Simulation summary

Q: What does r2SCAN+rVV10 give for Nb2VS4 (P-31m) (remark: the magnetic order is undecided)?
A: The net spin moment is 0.14 Bohr magnetons per atom.

Task: estimate the r²SCAN result for Zn5O4 (P-4m2).
Answer: net spin moment 0.00 Bohr magnetons per atom

Q: What does r2SCAN+U give for Cu2 Mn1 O8 P2 (P1)?
A: The net spin moment is 0.00 Bohr magnetons per atom.

Q: What does r2SCAN+rVV10 give for H4 Nd1 Pd3 (P63/mmc) (remark: 4f moments left out)?
A: The net spin moment is 0.00 Bohr magnetons per atom.

Task: estimate the r²SCAN result for Y2Ge3N4 (P21).
Answer: net spin moment 0.00 Bohr magnetons per atom

Q: What does r2SCAN+rVV10 give for S5 Ta1 Ti2 (Cmcm)?
A: The net spin moment is 0.00 Bohr magnetons per atom.

Q: What does r²SCAN give for Sr3 Te5 W1 (Pm)?
A: The net spin moment is 0.00 Bohr magnetons per atom.

Task: estimate the r2SCAN+rVV10 result for ZnSn3Sb2 (Pmma).
Answer: net spin moment 0.00 Bohr magnetons per atom

Task: estimate the r2SCAN+rVV10 result for Nb2 O5 Sn1 (C2/m) (remark: the magnetic order is undecided).
Answer: net spin moment 0.02 Bohr magnetons per atom

Task: estimate the r²SCAN result for As4 Ba3 Ni3 (C2/m) (remark: the magnetic order is undecided).
Answer: net spin moment 0.02 Bohr magnetons per atom

Task: estimate the r2SCAN+rVV10 result for Bi2 Cd1 In1 Rb1 (P21/m).
Answer: net spin moment 0.00 Bohr magnetons per atom

Q: What does r²SCAN give for Zn2InN (Pmc21)?
A: The net spin moment is 0.00 Bohr magnetons per atom.

Task: estimate the r2SCAN+rVV10 result for Nb4 Te8 Ti1 (P63/mmc) (remark: the magnetic order is undecided).
Answer: net spin moment 0.00 Bohr magnetons per atom

Task: estimate the r²SCAN result for Ga2 Ir1 O5 (R-3m) (remark: the magnetic order is undecided).
Answer: net spin moment 0.03 Bohr magnetons per atom

Q: What does r²SCAN give for Ba2 Ga1 Se3 (C2/c)?
A: The net spin moment is 0.00 Bohr magnetons per atom.

Task: estimate the PBEsol result for Al4 Mn1 Ti2 Zn1 (P4/mmm).
Answer: net spin moment 0.00 Bohr magnetons per atom

Task: estimate the r²SCAN result for Hf5Fe2Cu (P3m1).
Answer: net spin moment 0.43 Bohr magnetons per atom

Task: estimate the r²SCAN result for In3 O4 (R-3m).
Answer: net spin moment 0.00 Bohr magnetons per atom

Q: What does r2SCAN+rVV10 give for S5 Sn1 V1 Y1 (C2/m) (remark: the magnetic order is undecided)?
A: The net spin moment is 0.25 Bohr magnetons per atom.

Task: estimate the r²SCAN result for lithium antimonide (Fm-3m).
Answer: net spin moment 0.00 Bohr magnetons per atom

Task: estimate the r²SCAN result for Au1 Pd1 V1 (Ama2).
Answer: net spin moment 0.00 Bohr magnetons per atom

Task: estimate the r²SCAN result for B3 Fe5 Mn1 (I4/mcm).
Answer: net spin moment 1.34 Bohr magnetons per atom

Task: estimate the r2SCAN+U result for Hf1 Ni2 O4 (P4/nmm).
Answer: net spin moment 0.00 Bohr magnetons per atom

Q: What does r²SCAN give for Al1 As2 Cl2 Cu9 Li4 (P4mm)?
A: The net spin moment is 0.00 Bohr magnetons per atom.